r²SCAN on a learned potential's paths predicts that B vacancy diffusion in alpha-B (path: the easiest that leads in all three directions) has an energy barrier for 3D migration of 2.76 eV. r²SCAN+rVV10 on a learned potential's paths predicts that interstitial As (As(i)) diffusion in CuAu-ordered GaSb0.5As0.5 (space group #115) (path: the easiest that leads in all three directions) has an energy barrier for 3D migration of 1.81 eV. r²SCAN on a learned potential's paths gives Mn vacancy diffusion in Mn2CoGe (space group #44) (path: the easiest that leads in all three directions) an energy barrier for 3D migration of 0.90 eV. r²SCAN on a learned potential's paths predicts that Zn migration by the vacancy mechanism in orthorhombic ZnSiN2 (space group Pna21) (charge: 2, path: the easiest that leads in all three directions) has an energy barrier for 3D migration of 1.10 eV. r²SCAN on a learned potential's paths predicts that Pt vacancy diffusion in YPt2B (space group #180) (path: the easiest that leads in all three directions) has an energy barrier for 3D migration of 2.94 eV. r²SCAN on a learned potential's paths gives C vacancy diffusion in ZrTa3C4 (space group #139) (path: the easiest that leads in all three directions) an energy barrier for 3D migration of 3.31 eV. r²SCAN on a learned potential's paths predicts that Pt migration by the interstitial mechanism in BaPt5 (space group P6/mmm) (path: the easiest that leads in all three directions) has an energy barrier for 3D migration of 2.66 eV. r²SCAN on a learned potential's paths gives Ca migration by the interstitial mechanism in scheelite-type CaMoO4 (space group I41/a) (charge: 2, path: the easiest that leads in all three directions) an energy barrier for 3D migration of 1.96 eV. r²SCAN+rVV10 on a learned potential's paths gives Bi migration by the interstitial mechanism in Ba2Bi3 (space group Immm) (path: the easiest that leads in all three directions) an energy barrier for 3D migration of 0.68 eV. r²SCAN on a learned potential's paths gives Ag vacancy diffusion in AgCuS (space group #62) (ion charge: 1, path: the easiest that leads in all three directions) an energy barrier for 3D migration of 0.72 eV. r²SCAN on a learned potential's paths predicts that N vacancy diffusion in WC-type NbN (path: the easiest that leads in all three directions) has an energy barrier for 3D migration of 6.14 eV. r²SCAN on a learned potential's paths predicts that Cu vacancy diffusion in Cu2MgGeSe4 (space group #121) (ion charge: 1, path: the easiest that leads in all three directions) has an energy barrier for 3D migration of 1.12 eV. r²SCAN+rVV10 on a learned potential's paths predicts that Li vacancy diffusion in NaLiCdBr4 (space group #74) (ion charge: 1, path: the easiest that leads in all three directions) has an energy barrier for 3D migration of 0.43 eV. r²SCAN on a learned potential's paths predicts that interstitial Ag (Ag(i)) diffusion in BaSr2Ag4 (space group #71) (path: the easiest that leads in all three directions) has an energy barrier for 3D migration of 0.76 eV. r²SCAN+rVV10 on a learned potential's paths predicts that Ge vacancy diffusion in α-GeTe (ion charge: 2, path: the easiest that leads in all three directions) has an energy barrier for 3D migration of 1.52 eV. r²SCAN on a learned potential's paths gives Y vacancy diffusion in orthorhombic perovskite YScO3 (ion charge: 3, path: the easiest that leads in all three directions) an energy barrier for 3D migration of 3.48 eV. r²SCAN on a learned potential's paths predicts that O vacancy diffusion in ordered Hf0.75Zr0.25O2 (space group #1) (ion charge: -2, path: the easiest that leads in all three directions) has an energy barrier for 3D migration of 0.91 eV. r²SCAN on a learned potential's paths gives S migration by the vacancy mechanism in La3YS4 (space group C2/m) (path: the easiest that leads in all three directions) an energy barrier for 3D migration of 3.16 eV. r²SCAN+U on a learned potential's paths gives O migration by the vacancy mechanism in NiAl2O4 (space group Imma) (charge: -2, path: the easiest that leads in all three directions) an energy barrier for 3D migration of 0.87 eV. r²SCAN on a learned potential's paths predicts that interstitial Al (Al(i)) diffusion in ScAl3 (space group #194) (path: the easiest that leads in all three directions) has an energy barrier for 3D migration of 1.47 eV. r²SCAN on a learned potential's paths predicts that Cd vacancy diffusion in tetragonal CdP2 (ion charge: 2, path: the easiest that leads in all three directions) has an energy barrier for 3D migration of 1.34 eV. r²SCAN on a learned potential's paths gives Mg vacancy diffusion in MgGe2O5 (space group #2) (ion charge: 2, path: the easiest that leads in all three directions) an energy barrier for 3D migration of 3.40 eV. r²SCAN on a learned potential's paths predicts that Mn vacancy diffusion in MnPt (space group #123) (path: the easiest that leads in all three directions) has an energy barrier for 3D migration of 3.63 eV. r²SCAN on a learned potential's paths gives interstitial S (S(i)) diffusion in InS (space group #58) (path: the easiest that leads in all three directions) an energy barrier for 3D migration of 1.56 eV.